DFT results

Mo3CB2 (Amm2); PET-OMAD-S (machine-learned potential) (remark: without LO-TO splitting); highest zone-center phonon 1172 cm-1
MgCd2Zn2Te5 (Imm2), +2% biaxial strain in the (001) plane, other dimensions held; DFT (LDA); electron effective mass 0.08 m_e
V3BiSb (R-3m), -0.5% biaxial strain in the (0001) plane; DFT-r2SCAN; lattice constant a 5.587 Å; lattice constant c 20.13 Å; density 8.853 g/cm³; mean distance to the nearest neighbour 2.676 Å; shortest distance from Sb to its first shell of neighbours 2.754 Å; longest distance from Sb to its first shell of neighbours 2.786 Å
tetragonal MnFe3N (#123); DFT-PBEsol (remark: doubtful); formation energy -0.1 eV/atom